* B2 nickel monoaluminide: r2SCAN density of states within about 0.2 eV of the Fermi energy 0.406 states/eV per atom, mean Fermi speed 7.100 10⁵ m/s
* NbTaAl6 (P4/mmm): HSE06 (remark: doubtful: the average over energy may be far from the value at the Fermi level itself, and can even change the other way) density of states within about 0.2 eV of the Fermi energy 0.084 states/eV per atom
* Pd2Y2Ge (No. 71): PBEsol density of states within about 0.2 eV of the Fermi energy 0.663 states/eV per atom, G_Hill 32.08 GPa, polycrystalline Young's modulus (Hill) 87.72 GPa, Drude ħω_p (rms average over x, y and z) 3.681 eV, directionally averaged resistivity–mean free path product 16.14 10⁻¹⁶ Ω m², Poisson's ratio νH in the Hill approximation 0.367
* RuRh2Pt (I-4m2): r2SCAN+SOC density of states within about 0.2 eV of the Fermi energy 1.161 states/eV per atom, mean Fermi speed 4.341 10⁵ m/s
* Al2Nb (No. 191): LDA density of states within about 0.2 eV of the Fermi energy 0.580 states/eV per atom, mean Fermi speed 4.321 10⁵ m/s
* NiCo2Si2 (P3m1), on the lattice of NiCo2Ge2: HSE03 density of states within about 0.2 eV of the Fermi energy 0.314 states/eV per atom
* ZnCuNiMg (No. 216), at 10 GPa: HSE06 density of states within about 0.2 eV of the Fermi energy 0.299 states/eV per atom, mean Fermi speed 10.78 10⁵ m/s
* Ge2Sn5Si (Cmm2): MS2 density of states within about 0.2 eV of the Fermi energy 0.081 states/eV per atom
* Si2CGe (No. 186): N12 density of states within about 0.2 eV of the Fermi energy 0.224 states/eV per atom
* TiMoSiGe3 (No. 5), ε_biax = -0.75% in the (010) plane: r2SCAN+SOC density of states within about 0.2 eV of the Fermi energy 0.366 states/eV per atom, elastic strain energy 1.657 meV/atom, average in-plane normal stress (+ tensile, − compressive) -2.695 GPa
* hexagonal Sb2Te, ε_biax = +0.75% in the (10-10) plane: HSE06+D3(BJ) density of states within about 0.2 eV of the Fermi energy 0.069 states/eV per atom, elastic strain energy 0.702 meV/atom, average in-plane normal stress (+ tensile, − compressive) 0.502 GPa
* BiNiHf (No. 216): SCAN density of states within about 0.2 eV of the Fermi energy 0.579 states/eV per atom, mean Fermi speed 5.103 10⁵ m/s
* Sc2Zr2Au (I4/mmm): TM density of states within about 0.2 eV of the Fermi energy 1.254 states/eV per atom
* SnAlAg (No. 216): LDA density of states within about 0.2 eV of the Fermi energy 0.320 states/eV per atom, mean Fermi speed 11.08 10⁵ m/s, G_Hill 15.62 GPa, polycrystalline Young's modulus (Hill) 44.00 GPa, elastic stiffness coefficient c11 94.68 GPa, elastic stiffness coefficient c12 72.78 GPa
* InMg2N (No. 166): HSE06 density of states within about 0.2 eV of the Fermi energy 0.169 states/eV per atom, mean Fermi speed 6.368 10⁵ m/s, G_Hill 34.73 GPa, polycrystalline Young's modulus (Hill) 88.48 GPa, elastic stiffness coefficient c11 178.7 GPa, elastic stiffness coefficient c12 43.74 GPa
* Cu7Ni (No. 225), keeping the PdCu7 lattice: r2SCAN+rVV10 density of states within about 0.2 eV of the Fermi energy 0.322 states/eV per atom, highest spin moment of any atom 0.000 Bohr magnetons
* InSc2LaN4 (No. 139), keeping the YSc2InN4 lattice: r2SCAN density of states within about 0.2 eV of the Fermi energy 0.141 states/eV per atom
* Al6Cu (No. 12): PBEsol density of states within about 0.2 eV of the Fermi energy 0.374 states/eV per atom
* TlTi2 (No. 139): rSCAN density of states within about 0.2 eV of the Fermi energy 0.776 states/eV per atom, mean Fermi speed 2.962 10⁵ m/s
* PtNb (No. 51), uniaxially strained by -0.8% along [001]: LDA (VWN) density of states within about 0.2 eV of the Fermi energy 0.851 states/eV per atom, mean Fermi speed 4.096 10⁵ m/s
* W3Ti2N5 (No. 187): LDA (VWN) density of states within about 0.2 eV of the Fermi energy 0.312 states/eV per atom
* ZnCuZrHf (No. 99): SCAN+rVV10 density of states within about 0.2 eV of the Fermi energy 0.983 states/eV per atom, mean Fermi speed 2.316 10⁵ m/s
* AgZr2Lu2 (No. 139), keeping the Sc2Zr2Ag lattice: r2SCAN+SOC density of states within about 0.2 eV of the Fermi energy 1.087 states/eV per atom
* InAgCdCa (No. 216): MS1 density of states within about 0.2 eV of the Fermi energy 0.312 states/eV per atom, mean Fermi speed 9.553 10⁵ m/s